Crystal  Space group  System  Functional  Remark  Result
monoclinic B4C  Cm, no. 8  sulfur-for-carbon substitution (SC), site 2a at 0.2 0 0.99  r2SCAN with HSE06 band edges  -  zero phonon line (hole capture at charge +1) 2.18 eV; relaxation energy (hole capture at charge +1) 0.37 eV; mean phonon energy (hole capture at charge +1) 75 meV; lower bound on the Huang Rhys factor (hole capture at charge +1) 5.0; classical barrier to nonradiative capture (hole capture at charge +1) 2.17 eV; emission peak if radiative (hole capture at charge +1) 1.80 eV
half-Heusler TiNiSn (100) surface  -  a half-occupied layer of Ni termination above TiSn, from the bulk band edges  HSE06  -  electron affinity 3.86 eV
C11b WSi2  -  dilute-limit Ba incorporation  r2SCAN  it replaces Si; with a chemical potential of -0.46 eV for the replaced atom  heat of solution from its element 7.69 eV
2H-MoSe2  P63/mmc  interstitial Se, in the growth that favours it most  r2SCAN+rVV10 with HSE06 band edges  further charges may be stable  formation energy with Fermi level at valence band top (charge 0) 3.63 eV; formation energy with Fermi level at valence band top (charge -1) 5.09 eV; formation energy with Fermi level at valence band top (charge -2) 6.23 eV
trigonal CaIr2P2 (0001) surface  P3_221, no. 154  a half-occupied layer of CaIr termination above P  r2SCAN  -  surface energy 1.65 J/m²
Ti4Cr3Mn5  Amm2  (011) surface, ending in Ti2Mn over 2 Mn  r2SCAN  -  work function 4.02 eV
Cu3Si  I4/mmm  (101) surface, ending in Cu over Si  r2SCAN  -  work function 4.19 eV
monoclinic Bi14Mo5O36  C2, no. 5  molybdenum antisite on the bismuth site (MoBi), site 4c at 0.24 0.0 0.81, in the growth that favours it most  r2SCAN with HSE06 band edges  further charges may be stable  formation energy with Fermi level at valence band top (charge +3) -5.41 eV; formation energy with Fermi level at valence band top (charge +2) -3.02 eV; formation energy with Fermi level at valence band top (charge +1) -0.13 eV; formation energy with Fermi level at valence band top (charge 0) 2.78 eV; formation energy with Fermi level at valence band top (charge -1) 5.44 eV; formation energy with Fermi level at valence band top (charge -2) 8.70 eV
rutile GeO2  P42/mnm  Mn on Ge's site, in the growth that favours it most  r2SCAN with HSE06 band edges  -  formation energy with Fermi level in mid gap -0.02 eV
YSc3O6  Ia-3  Y vacancy, in the growth that favours it most  r2SCAN with HSE06 band edges  -  formation energy with Fermi level in mid gap 2.25 eV
orthorhombic LiMg2InSe4  Pmn2_1, no. 31  magnesium antisite on the indium site (MgIn), in the growth that favours it most  r2SCAN+rVV10 with HSE06 band edges  further charges may be stable  formation energy with Fermi level in mid gap 0.36 eV
monoclinic CuGaF6  C2/m, no. 12  -  r2SCAN+rVV10  -  volume 11.2 Å³ per atom
trigonal SrBi2O6  P-31m, no. 162  erbium-for-strontium substitution (ErSr), in equilibrium with the phases into which the crystal would decompose  r2SCAN with HSE06 band edges  further charges may be stable  formation energy with Fermi level in mid gap 0.24 eV
Ti5NbBi2  P-4m2  (100) surface, ending in Ti over TiNbBi and, on the other side, ending in Ti2Bi over Ti  r2SCAN  -  mean surface energy 1.52 J/m²; mean tensile surface stress averaged over directions 1.3 N/m
rock-salt KH  -  calcium-for-potassium substitution (CaK), in equilibrium with the phases into which the crystal would decompose  r2SCAN with HSE06 band edges  -  formation energy with Fermi level at valence band top (charge +1) -2.69 eV; formation energy with Fermi level at valence band top (charge 0) 1.67 eV
orthorhombic BaLu2O4 (101) surface  Pnma, no. 62  Lu termination above BaO  r2SCAN  -  work function 3.73 eV